DFT results

Within r2SCAN, Pt substituting for Ge (site 2 of 2) in Pd2Ge (P31m) (1 in 9) (remark: doubtful) is found to have an energy of substitution of 1.80 eV. Within r2SCAN, vanadium replacing Pt in Cu$_3$Pt (Pm$\bar{3}$m) (1 in 8) is found to have an energy of substitution of 1.26 eV. Within r2SCAN, Cr substituting for Au in delta-AuSn (P63/mmc) (1 in 16) is found to have an energy of substitution of 0.60 eV. Within r²SCAN+rVV10, Cl substituting for O (site 2 of 2) in NaFeO2 (Pc) (1 in 16) (remark: doubtful: it includes the strain energy of another functional's geometry) is found to have an energy of substitution of 1.91 eV.